crystal  space group  system  functional  remark  result
orthorhombic tungsten monoboride  -  +1.6% uniaxial strain along [010]  HISS+SOC  -  electronic density of states near the Fermi level (within about 0.2 eV) 0.329 states/eV per atom; average vF 7.659 10⁵ m/s; strain energy per atom 3.079 meV per atom; longitudinal stress in uniaxial tension (+) or compression (−) 6.096 GPa
Ti2ScN  R3m  on the lattice of Ti2InN  optPBE-vdW  -  electronic density of states near the Fermi level (within about 0.2 eV) 0.846 states/eV per atom; average vF 1.992 10⁵ m/s
MgNi7  Fm-3m, no. 225  -  PBEsol  -  electronic density of states near the Fermi level (within about 0.2 eV) 1.263 states/eV per atom; spin polarisation near the Fermi level -63.28 %; maximum spin magnetic moment on a single atom 0.440 μ_B; MCA energy (positive for easy-axis anisotropy) 0.000 meV per atom; volumetric magnetocrystalline anisotropy Kmc (positive for easy axis, negative for easy plane) 0.000 MJ/m³; atomic orbital magnetic moment (most magnetic element) 0.032 μ_B
AgCo2Sn4  R-3m, no. 166  -  OFR2  -  electronic density of states near the Fermi level (within about 0.2 eV) 0.541 states/eV per atom
rhombohedral Bi  R-3m  -1.5% uniaxial strain along [11-20]  PBEsol+D3(BJ)  doubtful: the k-mesh, or the interpolation on it, may be too coarse  electronic density of states near the Fermi level (within about 0.2 eV) 0.115 states/eV per atom
SrLaPt2P2  P-3m1  +2% biaxial strain in the (0001) plane  HSEsol  -  electronic density of states near the Fermi level (within about 0.2 eV) 0.161 states/eV per atom
Ga2Rh2Sn  P-3m1, no. 164  -  SG4  -  electronic density of states near the Fermi level (within about 0.2 eV) 0.532 states/eV per atom
AuNiSn8  C222, no. 21  -2% biaxial strain in the (001) plane  LAK  -  electronic density of states near the Fermi level (within about 0.2 eV) 0.345 states/eV per atom
CuIn4Ni2  R-3m, no. 166  -  r²SCAN+rVV10  -  electronic density of states near the Fermi level (within about 0.2 eV) 0.506 states/eV per atom
La4SnSe3  I4/mmm  -  rSCAN  -  electronic density of states near the Fermi level (within about 0.2 eV) 0.431 states/eV per atom
FeLa2OsSi4  Amm2, no. 38  -  N12  -  electronic density of states near the Fermi level (within about 0.2 eV) 0.638 states/eV per atom
AlCu5Ni2  C2/m, no. 12  at 15 GPa  PBEsol  -  electronic density of states near the Fermi level (within about 0.2 eV) 0.373 states/eV per atom
AlMn4Ti  F-43m, no. 216  -3% biaxial strain in the (111) plane  r²SCAN  -  electronic density of states near the Fermi level (within about 0.2 eV) 1.111 states/eV per atom; strain energy per atom 26.13 meV per atom; average in-plane stress (σxx + σyy)/2 (tensile > 0) -11.94 GPa
2H-niobium diselenide  -  -  LAK  doubtful: a label or description may not fit the structure that was computed  electronic density of states near the Fermi level (within about 0.2 eV) 0.918 states/eV per atom
ErFeC2  Amm2  -  SOGGA11  -  electronic density of states near the Fermi level (within about 0.2 eV) 2.105 states/eV per atom; average vF 0.618 10⁵ m/s; spin polarisation near the Fermi level -75.86 %; maximum spin magnetic moment on a single atom 2.597 μ_B
Cu6Ga  R-3m  -  r²SCAN  -  electronic density of states near the Fermi level (within about 0.2 eV) 0.296 states/eV per atom
CCdCr2  R3m, no. 160  on the lattice of Cr2AlC  rMS-RPBEl  -  electronic density of states near the Fermi level (within about 0.2 eV) 0.922 states/eV per atom; average vF 2.338 10⁵ m/s
Ni3Sb2  Ibam  +1% biaxial strain in the (001) plane  r²SCAN+SOC  -  electronic density of states near the Fermi level (within about 0.2 eV) 0.444 states/eV per atom
Pt3V2  Immm, no. 71  at 6 GPa  SCAN  -  electronic density of states near the Fermi level (within about 0.2 eV) 0.754 states/eV per atom
Ca2FeO6Ta  P4/mmm, no. 123  -  mBEEF  -  electronic density of states near the Fermi level (within about 0.2 eV) 0.125 states/eV per atom; spin polarisation near the Fermi level -64.16 %
Ba2F2O2Pt  I4/mmm, no. 139  -3.6% biaxial strain in the (110) plane  PBEsol  -  electronic density of states near the Fermi level (within about 0.2 eV) 0.412 states/eV per atom; strain energy per atom 21.66 meV per atom; average in-plane stress (σxx + σyy)/2 (tensile > 0) -5.584 GPa
Ti2Ta3V3  Immm  at 5 GPa  r²SCAN  -  electronic density of states near the Fermi level (within about 0.2 eV) 1.425 states/eV per atom
Ta5WMo4  P4/mmm  -  PBEsol+SOC  -  electronic density of states near the Fermi level (within about 0.2 eV) 0.679 states/eV per atom
NiPtZr2  Pmc2_1, no. 26  -  optB88-vdW  -  electronic density of states near the Fermi level (within about 0.2 eV) 0.809 states/eV per atom
InNi5P  P4/mmm, no. 123  -  PBEsol  -  electronic density of states near the Fermi level (within about 0.2 eV) 0.236 states/eV per atom; GH 82.33 GPa; polycrystalline Young's modulus (Hill) 216.4 GPa; elastic modulus C11 283.8 GPa; elastic modulus C12 168.2 GPa; elastic modulus C13 135.2 GPa
Pd2Sn3  P6_3/mmc, no. 194  -  r²SCAN  -  electronic density of states near the Fermi level (within about 0.2 eV) 0.311 states/eV per atom
CoMn5  P-62m, no. 189  -  LDA (VWN)  -  electronic density of states near the Fermi level (within about 0.2 eV) 1.233 states/eV per atom
AsB4N2Sb  P-4m2, no. 115  -  LDA  -  electronic density of states near the Fermi level (within about 0.2 eV) 0.125 states/eV per atom
CoCu2  P-3m1, no. 164  -1.5% biaxial strain in the (0001) plane  LDA  -  electronic density of states near the Fermi level (within about 0.2 eV) 0.815 states/eV per atom; average vF 3.724 10⁵ m/s; spin polarisation near the Fermi level -49.82 %; maximum spin magnetic moment on a single atom 1.372 μ_B; MCA energy (positive for easy-axis anisotropy) 0.017 meV per atom; volumetric magnetocrystalline anisotropy Kmc (positive for easy axis, negative for easy plane) 0.255 MJ/m³
As2LaNi  P4/nmm, no. 129  +2% biaxial strain in the (001) plane  PBEsol  -  electronic density of states near the Fermi level (within about 0.2 eV) 0.748 states/eV per atom; strain energy per atom 4.785 meV per atom; average in-plane stress (σxx + σyy)/2 (tensile > 0) 1.663 GPa
Al3Se2Te2  C2/m, no. 12  +1.5% biaxial strain in the (100) plane, other dimensions held  WC  -  electronic density of states near the Fermi level (within about 0.2 eV) 0.225 states/eV per atom; strain energy per atom 4.211 meV per atom; average in-plane stress (σxx + σyy)/2 (tensile > 0) 1.792 GPa
Pb2SnHgTe4  Cmmm  -  vdW-DF-C09  -  electronic density of states near the Fermi level (within about 0.2 eV) 0.231 states/eV per atom